| Compound | Space group | Method | V/N [Å³/atom] |
|---|---|---|---|
| Zn2Ga2S5 | P-3m1 | optB88-vdW | 19.8 |